First-principles data

Calculations on B2 RhGa in Pm-3m (r2SCAN structure) with PBEsol yield an average Fermi velocity of 7.83 ×10⁵ m/s. With r²SCAN + SOC, we obtain for BaNiO3-type BaTiS$_3$ (cell and coordinates from the r²SCAN meta-GGA) (remark: its Fermi surface is small, so slight doping could change this greatly; it has a gap, or nearly one, in some functional, so may be no metal) an average Fermi velocity of 2.19 ×10⁵ m/s. With HSE06, we obtain for CsCl-type LuHg in Pm-3m (r2SCAN structure) an average Fermi velocity of 8.85 ×10⁵ m/s. Calculations on La2Zn5Sn in Cmcm (r2SCAN structure, axes a < c < b) with HSE06 yield an average Fermi velocity of 4.84 ×10⁵ m/s. Calculations on Sc$_5$Si$_3$ in P6$_3$/mcm, no. 193 (cell and coordinates from the r²SCAN meta-GGA) with PBEsol yield an average Fermi velocity of 2.06 ×10⁵ m/s. With LAK, we obtain for TaMoN in P4/nmm, no. 129 (cell and coordinates from the r²SCAN meta-GGA) (remark: the lattice has imaginary phonons at 295 K in one or more functionals) an average Fermi velocity of 8.16 ×10⁵ m/s. Calculations on hexagonal WC in P-6m2 (r2SCAN structure) with r²SCAN yield an average Fermi velocity of 5.62 ×10⁵ m/s. With r²SCAN + SOC, we obtain for WCoB in Pnma, no. 62 (r2SCAN cell and atomic positions, with c > a > b) an average Fermi velocity of 2.73 ×10⁵ m/s.